In-Ga-Zn oxide (amorphous, 2:1:2 metal atomic ratio), O atom (bonded to 3 In and 1 Zn; 3.00 Å from the defect) at interstitial H (charge +1; as a hydroxyl; nearest metals Ga at 2.3 Å, Zn at 2.5 Å, In at 2.5 Å, Ga at 2.6 Å and Zn at 2.9 Å) by LAK on r2SCAN geometries (remark: such values missed their lab check; a learned potential made the glass) → ¹⁷O quadrupolar coupling constant C_Q 1.72 MHz
Si(100) (2×1) reconstructed surface with every dimer atom capped by one H, reaction aniline → NHPh* + H* (by N-H scission, opening one of the surface's Si-Si bonds), surface cell area 1.18 nm² by r2SCAN+rVV10 (remark: this method missed its lab check on barriers; the saddle covers only part of the step) → transition-state energy relative to the adsorbed state 1.08 eV, saddle-point energy relative to the isolated reactants 0.71 eV
monoclinic HfO2 (space group P21/c), Ir on Hf's site, net spin 0 μB at charge -5 and 1 μB at charge -6, in a metastable form at charge -5 by HISS (remark: the same atoms are lower as another defect; an unsure charge correction; such barriers missed their lab check, and real ones can be far lower) → classical electron trapping barrier from configuration-coordinate potential energy curves, defect charge -5 before capture 0.32 eV
ruthenium metal (space group P6<sub>3</sub>/mmc), substitutional Ta solute on the Ru site at the core of a basal-slip ⟨a⟩ edge dislocation, dislocation with 1/3⟨11-20⟩ Burgers vector on the (0001) slip plane, line parallel to ⟨1-100⟩, supercell length 9.3 Å per defect along the line by GGA-PBEsol → shortest interatomic distance to Ta in the bulk crystal 2.66 Å, Löwdin charge of Ta in the bulk 0.14 e
amorphous In-Ga-Zn oxide (In:Ga:Zn = 4:1:1), O atom (neighbours In at 2.13 Å (which has 5 O), In at 2.22 Å (5 O), In at 2.29 Å (5 O), In at 2.32 Å (5 O); 2.49 Å from the defect) at an O vacancy (charge +1; the missing O was bonded to 2 In and 1 Ga; nearest metals In at 1.9 Å, In at 2.0 Å, Ga at 2.8 Å, In at 3.2 Å and In at 4.0 Å) by LAK on r2SCAN geometries (remark: not checked against measurements; a learned potential made the glass; it may ionize in a larger cell; this form is never the stable one in HSE06) → one-third of the trace of the ¹⁷O hyperfine tensor -65.7 MHz, principal value of A(¹⁷O) with the smallest magnitude -58.8 MHz, intermediate-magnitude principal value of the ¹⁷O hyperfine tensor -59.0 MHz, principal ¹⁷O HFCC (largest in magnitude) -79.1 MHz
clean Co(0001) single-crystal surface, ordered monolayer of the phosphonic acid C11H25O4P (R-PO(OH)2 → RPO3H* + ½ H2, R = 11-hydroxyundecyl) by r2SCAN+rVV10 on rev-vdW-DF2 geometries (remark: this kind of calculation missed its lab check) → surface coverage that minimizes the energy per molecule (out of 3.17, 3.81 and 4.76) 3.81 molecules/nm²
oxygen vacancy near the a-HfO<sub>2</sub>/a-Al<sub>2</sub>O<sub>3</sub> interface, 4.2 Å deep in the a-Al<sub>2</sub>O<sub>3</sub> layer measured from interface 2, bonded to 3 Al by HSE (remark: one site in one model; shallow levels aren't counted; a nearby site is lower; a lower state of another sort isn't counted; a lower structure may be missing) → stable defect charge at E<sub>F</sub> − E<sub>V</sub> = 0, with E<sub>V</sub> that of a-HfO<sub>2</sub> 2 e, stable charge state at the CBM of amorphous HfO<sub>2</sub> 0.00 e
gas-phase ion-pair formation e⁻ + SnEt2 → SnEt⁺ + C2H5⁻ + e⁻ by CCSD(T)//ωB97X-D3(BJ) (remark: not checked against measurements) → thermodynamic energy threshold E<sub>thr</sub> at 0 K 9.13 eV
amorphous In-Ga-Zn oxide (In:Ga:Zn = 3:1:2), O atom (bonded to 1 In and 3 Zn; 3.78 Å from the defect) at an O vacancy (charge 0; the missing O was bonded to 2 In and 1 Ga; nearest metals In at 1.7 Å, In at 2.3 Å, Ga at 2.4 Å, Ga at 3.1 Å and Zn at 3.5 Å) by r²SCAN (remark: such values missed their lab check; a learned potential made the glass; it may ionize in a larger cell) → ¹⁷O quadrupolar coupling constant C_Q 3.03 MHz, asymmetry η<sub>Q</sub> of the quadrupole coupling tensor 0.42
gas-phase reaction Hf(MeCp)2(CH3)2 + cyclo[NHSiH2NHSiH2] → Hf(cyclo[NSiH2NHSiH2])(MeCp)(CH3)2 + MeCpH, second reactant: a molecular model of a silazane ring of two Si; surface modeled: silicon nitride; MeCpH: 1-methylcyclopentadiene by PBE0-D3(BJ)//ωB97X-D3(BJ) (remark: not checked against measurements; a structure keeps a stray imaginary mode) → 298 K activation enthalpy for the singlet channel measured from the separated-reactant asymptote 107.7 kJ mol⁻¹
amorphous Si<sub>2</sub>N<sub>2</sub>O substrate exposing 1.7 NH<sub>2</sub>, 3.4 OH and 3.4 NH sites per square nanometer, reaction GeH4 → GeH3* + H* (with the H going to the surface's N or O, opening one of the surface's Si-N bonds), surface cell area 1.18 nm² by rev-vdW-DF2//r2SCAN+rVV10 (remark: r2SCAN+rVV10 missed its lab check on barriers; an unconfirmed saddle; its edge-sharing tetrahedra may be unusually reactive; one patch of a glass that a learned potential made; the slab has a lower form) → transition-state energy relative to the adsorbed state 1.67 eV, saddle-point energy relative to the isolated reactants 1.43 eV
elementary step CHOH* + * → COH* + H* on C54-TiSi<sub>2</sub>(111) with Si termination by rev-vdW-DF2 (remark: not checked against measurements) → ΔE<sub>r</sub> (each adsorbed species calculated separately) 0.14 eV
otherwise clean GaP(001)-2×4 with mixed dimers, reaction CH3* + H* → CH4(g) (recombinative desorption) at the two atoms of one dimer (Ga-CH3 and P-H), 2.36 nm² cell by transition-state theory on RPBE//r2SCAN+rVV10 (remark: r2SCAN+rVV10 missed its lab check on barriers; a higher saddle may lie on the way; the surface rearranged as it relaxed) → log10[k(400 °C)/s⁻¹] 1.6, log10[k(550 °C)/s⁻¹] 3.7, log10[k(700 °C)/s⁻¹] 5.1
amorphous InGaZnO4 of low density (5.24 g/cm³), O atom (bonded to 2 In and 1 Zn; 3.27 Å from the defect) at an O vacancy holding one H (charge -1; as H on metal; the missing O was bonded to 2 Ga and 1 Zn; nearest metals Ga at 1.8 Å, Ga at 1.9 Å, Zn at 2.4 Å, Zn at 3.1 Å and Zn at 3.3 Å) by r²SCAN (remark: not checked against measurements; a learned potential made the glass; metals trap two of the electrons, and in HSE06 such forms are almost never as stable as charge +1; without the cell's charged background, about 0.2 eV higher per unit of positive charge; with the core hole its sign may differ) → initial-state O 1s binding energy relative to the average for oxygen in the defect-free film -0.57 eV, initial-state O 1s core-level binding energy shift relative to the same atom in the defect-free structure 0.44 eV
hydroxylated m-ZrO<sub>2</sub>(-111) with 4.5 × 10¹⁴ bridging OH/cm², reaction O-H* + Ru(EtCp)2 → O-Ru(EtCp)* + EtCpH (Ru(EtCp)2 = bis(ethylcyclopentadienyl)ruthenium) at a full inhibitor layer of 3-hexyne (bound by hexyne + H* → C6H11*; 3.0 per nm²), 1.33 nm² slab cell, gas phase at 10 Pa by transition-state theory on rev-vdW-DF2//r2SCAN+rVV10 (remark: not checked against measurements; from a constrained structure, not a true saddle; with estimated vibrations) → Arrhenius activation energy referenced to the adsorbed state at 250 °C 5.57 eV, lg(k/s⁻¹) for the reaction starting from the adsorbed state, 250 °C -41.1, base-10 logarithm of the reactive sticking coefficient, 250 °C -54.3
reaction Ta(HCl)N* → TaN* + HCl* on N-terminated ε-TaN(10-11) by harmonic transition-state theory on optB88-vdW//rev-vdW-DF2 (remark: the same calculation in rev-vdW-DF2 missed its lab check on barriers; freeing the products takes more than this barrier; only an estimate, as no saddle converged; a reactant or product has no intact minimum) → log10 k<sub>fwd</sub> (s⁻¹) at 200 °C 12.1, log10 k<sub>fwd</sub> (s⁻¹) at 300 °C 12.3, log10 k<sub>fwd</sub> (s⁻¹) at 400 °C 12.4
amorphous In-Zn oxide (In:Zn = 1:1), In atom (bonded to 6 O; 2.69 Å from the defect) at interstitial H (charge -1; as a hydroxyl; nearest metals Zn at 2.0 Å, In at 2.4 Å, In at 2.7 Å, In at 2.7 Å and In at 3.0 Å) by r²SCAN (remark: not checked against measurements; a learned potential made the glass; metals trap two of the electrons, and in HSE06 such forms are almost never as stable as charge +1; without the cell's charged background, about 0.2 eV higher per unit of positive charge; with the core hole its sign may differ) → initial-state In 1s binding energy relative to the average for indium in the defect-free film -0.76 eV, initial-state In 1s core-level binding energy shift relative to the same atom in the defect-free structure 0.07 eV
wurtzite GaN with Mg on 8.33% of the cation sites and Si on 8.33% of the cation sites, stress-free, one quasi-random Ga40Mg4Si4N48 cell, lowest unconstrained path found for polarization reversal in 48 formula units by r2SCAN+rVV10 (remark: not checked against measurements) → ferroelectric switching barrier 106.5 meV per formula unit
clean (110) facet of W, reaction HfCp2Cl2 → Hf(C5H5)2Cl* + Cl* (HfCp2Cl2 = dichlorobis(cyclopentadienyl)hafnium) at a full inhibitor layer of (dimethylamino)trimethylsilane (bound by SiMe3(NMe2) → SiC5H14N* + ½ H2; 2.0 per nm²), less one molecule per cell,, 1.48 nm² slab cell, gas phase at 10 Pa by transition-state theory on r2SCAN+rVV10 (remark: not checked against measurements; the product can fall back, so it assumes a further step that takes 1 s; with estimated vibrations) → log10 of the net rate per site in s⁻¹ at 150 °C, ignoring competing reactions 4.1, log10 of the net rate per site in s⁻¹ at 250 °C, ignoring competing reactions 4.1, log10 of the net rate per site in s⁻¹ at 350 °C, ignoring competing reactions 3.0
methylated amorphous SiO2 (a model of SiOCH), with 2.8 Si-CH3 and 1.4 OH per nm², reaction O-[C3H9Si]* + SiH2(NEt2)2 → O-SiH2(NEt2)* + [C3H9Si]NEt2 (SiH2(NEt2)2 = bis(diethylamino)silane) at a full inhibitor layer of (dimethylamino)trimethylsilane (bound by SiMe3(NMe2) + H* → SiC3H9* + C2H7N; 0.7 per nm²), 1.45 nm² cell, gas at 10 Pa by transition-state theory on ωB97M-V//r2SCAN+rVV10 (remark: not checked against measurements; an unconfirmed saddle; one patch of a glass that a learned potential made; the slab may have a lower form; with estimated vibrations) → lg(k/s⁻¹) for the reaction starting from the adsorbed state, 250 °C -5.7
N + Ar system (two neutral atoms in free space), zero of energy at infinitely separated atoms, lowest electronic state obtained by scalar-relativistic PBE0 (remark: not checked against measurements) → E<sub>int</sub> at R = 1.4 Å 4.972 eV, E<sub>int</sub> at R = 1.5 Å 3.917 eV, E<sub>int</sub> at R = 1.6 Å 3.303 eV, E<sub>int</sub> at R = 1.8 Å 2.761 eV, E<sub>int</sub> at R = 2 Å 1.531 eV, E<sub>int</sub> at R = 2.2 Å 0.783 eV
interstitial H near the interfaces of the Si(001)/SiO<sub>2</sub>/HfO<sub>2</sub> stack, 0.7 Å into Si from interface 1, upper Si(001)/SiO<sub>2</sub> interface, 2 Si bonds at q = +1, 1 Si bonds at q = -1 by TASK (remark: one site in one model; the same calculation in HSE06 missed its lab check) → +1/-1 trap level above the silicon valence band edge 0.76 eV
a single W adatom at a B step (with a triangular microfacet) of Pt(111) by GGA-PBEsol (remark: the adatom is metastable, as it's lower once it enters or rearranges the surface) → minimum Pt distance at the step's foot 2.46 Å, QTAIM charge at the foot of the step 1.15 e, unsigned Hirshfeld atomic spin moment at the foot of the step 0.00 μB
bare Cu(111), inhibitor layer of butyl(dimethylamino)dimethylsilane (bound by SiMe2(nBu)(NMe2) → SiC8H20N* + ½ H2), 1.48 nm² cell by RPBE//r2SCAN+rVV10 (remark: r2SCAN+rVV10 missed its lab check on layers' densities and losses) → differential adsorption reaction energy per molecule, 0 → 0.7 molecules/nm² (negative = exothermic) 1.89 eV, differential adsorption reaction energy per molecule, 0.7 → 1.3 molecules/nm² (negative = exothermic) 2.16 eV, differential adsorption reaction energy per molecule, 1.3 → 2 molecules/nm² (negative = exothermic) 1.97 eV